Calculated properties

compound; case; method; remark; energy change on moving the solute from its most stable site in bulk Mo to this site (negative if bound) [eV]
C solute occupying an interstitial site at a Σ75 (3 -4 0)/(2 -11 10) asymmetric boundary in bcc Mo, θ = 52.2°; site ranked 42 of 140 from the most stable by a learned potential, 0.67 solute atoms per nm²; RPBE; not checked against measurements; -1.35